At the r2SCAN level, the monoclinic P21/c phase of ZrO$_{2}$ with 3.12% of the O atoms removed for charge compensation and 12.5% of the cations replaced by Al, layer by layer, in adjacent cation planes normal to the b axis of the ferroelectric phase (unstrained Zr$_{28}$Al$_{4}$O$_{62}$ supercell) (remark: the monoclinic phase is strongly distorted) shows a mean static permittivity (at fixed strain) of 18.7, a lowest principal static permittivity (at fixed strain) of 16.2, a middle principal static permittivity (at fixed strain) of 18.9 and a highest principal static permittivity (at fixed strain) of 21.0.
At the transition-state theory on HSE06-D3(BJ)//r²SCAN+rVV10 level, the reaction O-H* + MoO2Br2 → O-MoOBr2(OH)* on a-HfO$_{2}$ with a surface OH coverage of 6.7 per nm² (surface cell area 1.19 nm², p = 10 Pa) (remark: r2SCAN+rVV10 missed its lab check on sticking probabilities; one patch of a glass that a learned potential made; the product can fall back, so it assumes a further step that takes 1 s) shows a log10 of the net rate per site in s⁻¹, ignoring competing reactions (150 °C) of -2.4, a log10 of the net rate per site in s⁻¹, ignoring competing reactions (250 °C) of -1.9, a log10 of the net rate per site in s⁻¹, ignoring competing reactions (350 °C) of -1.5 and a log10 of the net rate per site in s⁻¹, ignoring competing reactions (450 °C) of -2.0.
At the PBEsol + Landauer transport level, the CsCl-type RhAl(110)–rock-salt TaN(111)–CsCl-type RhAl(110) trilayer with 7 atomic planes of Ta-terminated TaN (stacking sequence from the bottom, 8:12:8 surface-cell match, coherency strain at most 2.9%, relative azimuthal rotation of close-packed rows between neighbours 7° then 7°) (remark: the same calculation in r2SCAN missed its lab check on sharp joins of pure metals; an idealized interface; a layer is distorted or partly rebuilt) shows a specific resistance of 11.5 fΩ m², a mean electron reflection probability of 82.5 % and a Landauer conductance per area of 0.07183 ×10¹⁵ S/m².
At the HSE06 (partly with r²SCAN force constants) + T-matrix and Boltzmann transport level, a molybdenum-on-gallium substitution (MoGa) in cubic GaAs (q = -1, defect density 1×10²⁰ cm⁻³, without phonon-carrier scattering) (remark: the same calculation in r2SCAN missed its lab check on dopants that give free carriers; the defect's scattering is probably a little low; the change in the bonds probably reaches beyond the atoms calculated; from a small supercell, whose images affect the defect strongly) shows a mean phonon-defect scattering rate (0.5 THz) of 0.012 ns⁻¹, a mean phonon-defect scattering rate (1 THz) of 0.19 ns⁻¹, a mean phonon-defect scattering rate (1.5 THz) of 1.2 ns⁻¹, a mean phonon-defect scattering rate (2 THz) of 14 ns⁻¹, a mean phonon-defect scattering rate (3 THz) of 17 ns⁻¹ and a mean phonon-defect scattering rate (4 THz) of 3.5 ns⁻¹.
At the ωB97M-V/SMD//B3LYP-D4 with no outer waters level, the aqueous species Hf(HPO$_{4}$)(H$_{2}$O)$_{6}$²⁺ (dodecahedral, singlet, ligand bound by 2 phosphoryl O, protonated at phosphoryl O; ligand, in any protonation state: phosphate) shows an intrinsic atomic orbital charge on Hf of 1.80 e, an intrinsic atomic orbital charge on the HPO4 ligand of -1.21 e, a mean intrinsic atomic orbital charge per water ligand of 0.24 e and an intrinsic atomic orbital charge on the most positive H of 0.453 e.
According to HSE06, a silicon-on-molybdenum substitution (SiMo) in 2H-MoTe$_{2}$ has a distance from the Si atom to its nearest neighbour, Te (charge +1) of 2.59 Å, a displacement of the Si atom from the lattice site (charge +1) of 1.17 Å, a distance from the Si atom to its nearest neighbour, Te (charge 0) of 2.60 Å, a displacement of the Si atom from the lattice site (charge 0) of 1.00 Å, a distance from the Si atom to its nearest neighbour, Te (charge -1) of 2.59 Å and a displacement of the Si atom from the lattice site (charge -1) of 0.93 Å.
According to r2SCAN, a Zn atom (bonded to 4 O; 2.31 Å from the defect) at interstitial H (charge +1; as a hydroxyl; nearest metals Zn at 2.3 Å, Zn at 2.5 Å, In at 2.5 Å, In at 2.6 Å and In at 2.8 Å) in amorphous InGaZnO4 (remark: not checked against measurements; a learned potential made the glass; without the cell's charged background, about 0.2 eV higher per unit of positive charge; with the core hole its sign may differ) has an initial-state Zn 1s binding-energy shift (relative to its element's mean in the defect-free film) of -0.31 eV and an initial-state Zn 1s binding-energy shift (relative to the same atom without the defect) of 0.05 eV.
According to r2SCAN, a Zn atom (bonded to 4 O; 3.57 Å from the defect) at interstitial H (charge +1; as a hydroxyl; nearest metals Ga at 2.4 Å, Zn at 2.5 Å, In at 2.5 Å, Zn at 2.7 Å and In at 2.7 Å) in amorphous In-Ga-Zn oxide (In:Ga:Zn = 4:2:3) (remark: not checked against measurements; a learned potential made the glass; without the cell's charged background, about 0.2 eV higher per unit of positive charge; with the core hole its sign may differ) has an initial-state Zn 1s binding-energy shift (relative to its element's mean in the defect-free film) of 0.19 eV and an initial-state Zn 1s binding-energy shift (relative to the same atom without the defect) of 0.02 eV.
According to RPBE//rev-vdW-DF2, the reaction CNH2* → CNH* + H* on Ni(111) has an activation barrier from the adsorbed reactant of 1.50 eV.
At the PBEsol (partly with r²SCAN force constants) + T-matrix and Boltzmann transport level, a phosphorus-on-boron substitution (PB) in c-BN (q = +2, defect density 1×10²⁰ cm⁻³, without phonon-carrier scattering) (remark: the same calculation in r2SCAN missed its lab check on dopants that give free carriers; the defect's scattering is probably a little low) shows a lattice thermal conductivity at 300 K (free paths limited by boundaries to 20 nm) of 59.5 W/(m K), a lattice thermal conductivity at 300 K (free paths limited by boundaries to 100 nm) of 155 W/(m K) and a lattice thermal conductivity at 300 K (free paths limited by boundaries to 1000 nm) of 317 W/(m K).
According to r2SCAN, Cl at the coincidence heterointerface of Rh(111) on Si-terminated 3C-SiC(111) (one impurity atom per 0.75 nm², near-coincidence match of 4:3 surface cells, in-plane rotation 30°, misfit accommodated by straining SiC 0.7% and 0.7%) (remark: not checked against measurements; an idealized interface, with no sites tried inside the SiC) has a segregation energy from a substitutional site in bulk Rh (negative if bound) (most stable site) of -1.13 eV.
At the r2SCAN level, the symmetric Σ17 [1-10] tilt boundary on (223) in RhAl with the CsCl structure (remark: not checked against measurements) shows a work of separation of 3.19 J/m².
According to rev-vdW-DF2, the saddle point for O migration into the Al-terminated (110) surface of Al$_{3}$Ta (θ_O = 1.4 atoms/nm², between the lowest energy minima in the depth ranges 0–2.15 Å and 2.15–4.3 Å) has a largest displacement of a host atom of 0.67 Å and a strain energy of the host lattice of 1.12 eV.
According to RPBE on r²SCAN+rVV10 geometries, one Mo atom on free-standing monolayer 1T-PtSe2 with one Se vacancy in the upper face (remark: not checked against measurements; from below, a trap on the path costs more to leave; assumes that the spin changes freely) has a barrier to pass through the sheet from where it lands (from above) of 2.24 eV and a barrier to pass through the sheet from where it lands (from below) of 0.14 eV.
According to DD-r²SCAN, a rhenium-on-silicon substitution (ReSi) in zinc-blende SiGe (ordered-alloy cell, N↑ − N↓ equivalent to 1 μB with defect charge 0 and 0 μB with defect charge -1) (remark: such values missed their lab check) has an emission width at 0 K (electron capture at charge 0) of 0.08 eV and an emission width at 0 K (hole capture at charge -1) of 0.08 eV.
According to ωB97M-V//ωB97X-D3(BJ), the gas-phase dissociation SiF2(OiPr)⁺ → SiF(OiPr) + F⁺ (remark: not checked against measurements) has a dissociation energy at 0 K of 14.28 eV.
At the r²SCAN + harmonic transition-state theory level, a Si dangling bond (back-bonded to two Ge and one O) near the HfO$_{2}$/SiO$_{2}$/Si$_{0.75}$Ge$_{0.25}$(001) interface with Si$_{0.75}$Ge$_{0.25}$ strained to Si (0.4 Å into the Si0.75Ge0.25 from interface 4, the lower (001) face of Si0.75Ge0.25 against SiO2, total charge 0, reaction: among the atoms of Si• + H2S, a step that breaks Hf-S and forms Si-S and Hf-H) (remark: one path at one site in one model; a more direct path may be much lower; only H's modes are counted, with one too many at the saddle; no tunnelling; not checked against measurements) shows a kinetic isotope effect on the forward rate, hydrogen over deuterium (at 125 °C) of 1.6, a kinetic isotope effect on the forward rate, hydrogen over deuterium (at 400 °C) of 1.3, a kinetic isotope effect on the reverse rate, hydrogen over deuterium (at 125 °C) of 0.7 and a kinetic isotope effect on the reverse rate, hydrogen over deuterium (at 400 °C) of 0.8.
According to rev-vdW-DF2 with spin-orbit coupling, multilayer WSe$_{2}$ (layers: 5, stacking: AbA CaC AcA CbC BcB) (bottom-up stacking notation, uppercase anions) (remark: not checked against measurements) has a mean electrostatic potential at layer 2's atoms minus layer 1's (from the bottom) of 60.0 mV, a mean electrostatic potential at layer 3's atoms minus layer 2's (from the bottom) of 0.1 mV, a mean electrostatic potential at layer 4's atoms minus layer 3's (from the bottom) of -51.1 mV and a mean electrostatic potential at layer 5's atoms minus layer 4's (from the bottom) of -10.7 mV.
According to rev-vdW-DF2, cubic Sc$_{4}$C$_{3}$ (No. 220) has a highest phonon frequency, without LO-TO splitting of 636 cm-1, a zero-point energy of 0.062 eV/atom and a vibrational entropy at 298 K per mole of formula units of 130.3 J/(mol K).
According to r²SCAN + Kubo-Greenwood on PBEsol geometries, amorphous-phase Cu$_{80}$Al$_{20}$ (liquid-quenched, without atomic vibrations) (remark: this method missed its lab check on glasses; one sample is partly crystalline; a learned potential made the glass) has a residual resistivity of 38.8 μΩ cm.
According to ωB97M-V//r²SCAN+rVV10, CO$_{2}$ adsorbed on AlN(0001) with NH$_{2}$ on 3/4 of the top Al atoms and NH$_{3}$ on the remaining 1/4 (coverage 1.00 per nm², reacted: CH2NO2 (with NH2 from the surface, on Al)) (remark: not checked against measurements; the slab has an unscreened polarization field; other products may be lower) has a reactive adsorption energy from the gas (negative if exothermic) of -0.98 eV.
According to ωB97X-D3(BJ), the gas-phase ligand exchange Ir(acac)(cod) + BH3 → IrH(cod) + BH2OC(CH3)(CHC(CH3)(O)) (acac: acetylacetonate, cod: 1,5-cyclooctadiene) has a reaction entropy at 298 K and 1 bar of 38.6 J/(mol K) and a zero-point contribution to the reaction enthalpy of 10.2 kJ/mol.
According to r2SCAN, a freestanding 1.29 nm thick membrane with (100) surface orientation, made of cubic NiAl (No. 221) (conduction along [011] at 300 K, ordered array of 6.1 chlorine adatoms per nm² on the upper face of 9 atomic layers ending in aluminum on both sides) (remark: not checked against measurements) has a ballistic conductance per width of 14.9 G₀/nm, a ballistic conductance per cross-sectional area of 0.899 ×10¹⁵ S/m², a ratio to the bulk's ballistic conductance per area of 0.874, a ratio to the bulk's conductivity (at the same constant relaxation time) of 0.758 and a ratio to the clean film's ballistic conductance (along the same crystal direction) of 0.950.
At the PBEsol on r²SCAN+rVV10 geometries level, TiO$_{2}$ in the rutile structure (stress-free, space group P42/mnm, the ideal rutile cell's axes a ≤ b) (remark: this method missed its lab check) shows an optical permittivity along a of 7.40, an optical permittivity along b of 7.40 and an optical permittivity along c of 8.86.
According to LAK + Boltzmann transport with a constant mean free path, orthorhombic Ti$_{3}$B$_{4}$ (No. 71) (r2SCAN-relaxed structure, a < b < c) (remark: not checked against measurements) has a transverse orbital magnetoresistance Δρ/ρ (averaged over three axes, with field times mean free path at 100 T nm) of 1.4 %, a transverse orbital magnetoresistance Δρ/ρ (averaged over three axes, with field times mean free path at 1000 T nm) of 35 %, a longitudinal orbital magnetoresistance Δρ/ρ (averaged over three axes, with field times mean free path at 100 T nm) of 0.45 % and a longitudinal orbital magnetoresistance Δρ/ρ (averaged over three axes, with field times mean free path at 1000 T nm) of 11 %.
According to transition-state theory on r²SCAN+rVV10, MoO2Cl2 adsorbed on a full inhibitor layer of phenol (bound by phenol → C6H5O* + ½ H2; 2.6 per nm²) on clean (110) surface of molybdenum (surface cell area 1.54 nm², p = 10 Pa) (remark: not checked against measurements; with estimated vibrations) has a log10 of the equilibrium fractional coverage by the intact molecule, ignoring reactions (400 °C) of -6.8.
According to LDA, the fcc Rh Σ11 (113)[1-10] symmetric tilt GB with Ni at the boundary (Rh-site substitution, solute areal density 2.78 nm⁻²) (remark: the functionals differ on the solute's moment) has a magnetic moment of the Ni solute of 0.00 μB.
According to r2SCAN, an In atom (bonded to 6 O at 2.05 to 2.47 Å) in amorphous multicomponent oxide with In, Ga and Zn cations in a mole ratio of 1:2:1 (pristine, quenched model 4) (remark: such values missed their lab check, which had only other elements; a learned potential made the glass; the sign means little, as η is near 1) has a quadrupole coupling C_Q of ¹¹⁵In of -162 MHz and a field-gradient asymmetry η of 0.97.
At the r2SCAN level, interstitial H paired with Al substituting for Ir in cubic Ir (No. 225) (supercell, N$_{sites}$ = 108) (remark: not checked against measurements; only an order of magnitude, with no vibrational entropy) shows a log10 of the equilibrium pairing constant (the pairs' concentration over the product of the lone atoms', all per host atom, in dilute solution at 100 °C) of 2.1 and a log10 of the equilibrium pairing constant (the pairs' concentration over the product of the lone atoms', all per host atom, in dilute solution at 400 °C) of 1.9.
At the HSE06-D3(BJ)//r²SCAN+rVV10 level, the etch step (*N)2(*NH)Si(NH2) + HF(g) → (*N)2SiF(NH2)···*NH2 (HF adding across the Si-N back bond (to *NH), with a neighbouring group of the surface as the proton's relay) on non-crystalline Si$_{3}$N$_{4}$ with surface concentrations [NH$_{2}$] = 4.3 nm⁻² and [NH] = 4.3 nm⁻² (at the Si that starts bonded to N at 1.71, N at 1.71, N at 1.81 and N at 1.85 Å, 1.16 nm² cell) (remark: not checked against measurements; one patch of a glass that a learned potential made; one site of one small amorphous model; the surface is metastable, as it has a lower form) shows an adsorption energy before reaction (negative if bound) of -0.85 eV.
According to PBE0-D3(BJ)//ωB97X-D3(BJ), the gas-phase ligand exchange TiF4 + AlCl3 → TiClF3 + AlCl2F (remark: not checked against measurements) has a reaction enthalpy at 298 K of 5.7 kJ/mol.
At the ωB97M-V/SMD//B3LYP-D4 with 12 explicit outer waters and a learned potential's vibrations level, the aqueous conversion of [Ta(O2)2(OH)3]²⁻ (pentagonal bipyramidal, singlet, ligand bound by 4 O) to [Ta(HO2)(O2)(OH)4]²⁻ (pentagonal bipyramidal, singlet, ligand bound by 3 O, protonated at O) (balanced by liquid water; ligand, in any protonation state: peroxide) (remark: not checked against measurements; unsure by about 10 kJ/mol) shows a standard Gibbs energy change at 25 °C of 3.0 kJ/mol.